Computed values

Compound, Symmetry, Functional, Calculated lowest direct bandgap [eV]
BAlAsSb, R3m, MS2, 1.607